crystal & space group & case & theory & remark & magnetization M [Bohr magnetons per atom] & experiment \\
\hline
AgNi$_{2}$Pd$_{4}$Co & P4mm, No. 99 & - & GGA-PBEsol & - & 0.58 & - \\
PdPtCoFe & Pmmm, No. 47 & - & LDA & - & 1.35 & - \\
PdCo & P3m1, No. 156 & - & optB88-vdW & - & 1.01 & PdCo (Fm-3m): saturation moment per atom = 1.16 μB (extrapolated to 0 K and infinite field, magnetic induction) \\
Cu$_{8}$V & I4/mmm, No. 139 & - & r²SCAN & - & 0.31 & - \\
Ag2MnSnS4 & I-4 & - & r2SCANh & - & 0.00 & - \\
Ni$_{4}$Nb & R$\bar{3}$m, No. 166 & - & GGA-PBEsol & - & 0.35 & - \\
Cr$_{7}$CaO$_{12}$ & Im$\bar{3}$, No. 204 & - & HSE & - & 1.00 & - \\
AgEuTeF & P4/nmm, No. 129 & - & GGA-PBEsol & - & 1.75 & - \\
Ga$_{2}$Mn$_{5}$Ge & I$\bar{4}$m2, No. 119 & +1% biaxial strain in the (001) plane & HSE12s & not the ground state & 0.00 & - \\
ZnEu & Pnma, No. 62 & on the lattice of EuAg & r²SCAN & - & 3.75 & - \\
CrPt4 & P-1 & -2.4% biaxial strain in the (100) plane & GGA-PBEsol & - & 0.00 & - \\
MnAuCsTe$_{2}$ & Cmme, No. 67 & spins parallel & LDA+U & - & 1.00 & - \\
Fe$_{4}$BaO$_{7}$ & P6$_{3}$/m, No. 176 & +2.25% uniaxial strain along [1-100] & HSE12 & not the ground state & 1.67 & - \\
MoCrN$_{2}$ & P4/mmm, No. 123 & - & r²SCAN & doubtful & 0.35 & - \\
MoPt3 & Pm-3m & -1.5% biaxial strain in the (001) plane & AM05 & - & 0.00 & - \\
Ga$_{5}$NiMn$_{4}$ & P4/mmm, No. 123 & - & LDA & - & 0.96 & - \\
iron antimonate (FeSbO$_{4}$) & I4$_{1}$md, No. 109 & -2.4% biaxial strain in the (001) plane & r2SCAN+rVV10 & - & 0.00 & - \\
Pd$_{5}$CrTe & P4/mmm, No. 123 & - & GGA-PBEsol & - & 0.00 & - \\
Li2InNiF8 & Cmmm & at 3 GPa & HSE12 & - & 0.08 & - \\
Cr$_{2}$MnSiSe$_{6}$ & R3, No. 146 & +1% biaxial strain in the (0001) plane & MS-PBEl & - & 1.10 & - \\
VBa$_{2}$O$_{4}$ & I4/mmm, No. 139 & - & HSE & - & 0.14 & - \\
Al$_{5}$IrFe$_{4}$ & P4/mmm, No. 123 & - & MGGAC & - & 0.76 & - \\
GaCoRuNb & F$\bar{4}$3m, No. 216 & - & AM05+SOC & - & 0.25 & - \\
NiCo$_{5}$Ir & I4mm, No. 107 & - & r²SCAN & - & 1.52 & - \\